Calculated properties

When the (100) surface of KPdH (space group Cmcm) (8.2 Å film) is calculated with r2SCAN, the ionization energy is 3.13 eV.
When a (010) film of IrNiO4 (about 12 Å thick ({110} on the underlying tetragonal axes)) is calculated with r2SCAN, the DOS near EF (about ±0.2 eV) is 0.459 states/eV per atom, the spin polarization near the Fermi level is 3.02 % and the maximum atom-resolved spin moment is 1.379 μ_B.
When the In2AlAs2Sb (010) surface (space group #8) (thickness t = 6.5 Å) is calculated with HSE12, the calculated lowest direct bandgap is 1.494 eV.
When the TaMo2B2 (100) surface (space group #127) (thickness t = 12.1 Å) is calculated with v2-sregTM, the work function Φ is 4.52 eV.
When the HfMnIrRh (110) surface (space group #216) (thickness t = 8.9 Å) is calculated with HISS, the magnetic moment is 1.24 Bohr magnetons per atom.
When the (11-20) surface of FeCoNi2 (space group P-3m1) (7.4 Å film) is calculated with r2SCAN, the specific surface energy is 2.48 J/m2.
We ran CAM-B3LYP on As incorporated on the P sublattice (AsP) (site 3 of 4) in ordered In0.125Ga0.875P (space group #38) (1/16 substitution) and found that its calculated maximum bandgap in the neighbourhood of the Fermi energy is 4.808 eV and its calculated gap between the highest occupied and lowest unoccupied levels is 4.808 eV.
We ran MACE-MPA-0 (machine-learned potential) on Mo2IrPt5 (space group Amm2) and found that its ΔEf is -0.24 eV atom⁻¹.
We ran r2SCAN+D3(BJ) on HfS2Cl2 (space group #12) (remark: doubtful) and found that its hole effective mass mh* harmonically averaged over directions is 2.332 m0.
We ran r2SCAN+D3(BJ)-ATM+SOC on the ordered Sc0.4In0.6N (11-20) surface (space group #160) (thickness t = 5.2 Å) (remark: doubtful: it includes the strain energy of another functional's geometry) and found that its specific surface energy is 1.78 J/m2.
We ran LDA on the neutral As vacancy (VAs) (site 4 of 7) in In3Al4As7 (space group #8) (periodic cell with 42 atoms) and found that its calculated gap between the highest occupied and lowest unoccupied levels is 0.000 eV.
We ran r2SCAN on CoCu2Al4 (space group #166) and found that its lattice constant a is 2.750 angstrom and its unit-cell parameter c is 42.77 angstrom.
We ran HSE06 on Se substituting for Cl in LiBaInCl6 (space group P312) (5.56% Se) (remark: doubtful) and found that its calculated maximum bandgap in the neighbourhood of the Fermi energy is 2.003 eV.
When the SrLaPt2P2 (11-20) surface (space group #164) (thickness t = 4.1 Å) is calculated with HSE06, the calculated band gap Eg is 0.00 eV.
We ran r2SCAN on the neutral Kr interstitial (Kr_{i}) in MgY2Pd3Al4 (space group #115) (periodic cell with 30 atoms) and found that its DOS near EF (about ±0.4 eV) is 0.469 states/eV per atom.
We ran PBEsol on a thin (010)-oriented layer of Ag3MnF7 (around 11 Å in thickness, indices relative to the ordered structure's axes, outermost Ag exchanged for Na) and found that its mean nearest-neighbor separation is 1.941 angstrom, its z_max − z_min of the atomic positions is 10.67 angstrom and its nearest-neighbor distance between a substituted site and the rest of the film is 2.083 angstrom.
When the neutral N vacancy (Vac_{N}) in V3N2 (space group #167) (periodic cell with 40 atoms) is calculated with HISS, the DOS near EF (about ±0.4 eV) is 0.399 states/eV per atom.
We ran LDA on TiSn2TaS8 (space group #10) and found that its DOS near EF (about ±0.4 eV) is 0.263 states/eV per atom.
When Mg6LaCu2 (space group P4/mmm) is calculated with PBEsol, the incompressibility is 48 GPa.
When the AgNiO2 (001) surface (space group #15) (thickness t = 7.4 Å) is calculated with r2SCAN, the ionization energy is 5.23 eV.
When K substituting for Rb in Rb2LiAlH6 (space group Fm-3m) (1 in 8) is calculated with r2SCAN, the calculated maximum bandgap in the neighbourhood of the Fermi energy is 2.890 eV and the calculated gap between the highest occupied and lowest unoccupied levels is 2.890 eV.
When Zn substituting for Al in BaCaCuAl (space group R3m) (1 in 7) is calculated with r2SCAN, the lattice constant a is 4.350 angstrom, the unit-cell parameter c is 24.44 angstrom, the doped-site bond distance d_avg, averaged over the 3 nearest neighbours is 2.534 angstrom and the lattice volume change on a per-atom basis is -0.524 %.
We ran BEEF-vdW on the FeCoPt2 (100) surface (space group #139) (thickness t = 7.5 Å) and found that its work function Φ is 5.14 eV.
When the neutral As vacancy (VAs) (site 2 of 3) in GaAl6As7 (space group #146) (periodic cell with 56 atoms) is calculated with LDA, the calculated maximum bandgap in the neighbourhood of the Fermi energy is 0.895 eV and the calculated gap between the highest occupied and lowest unoccupied levels is 0.000 eV.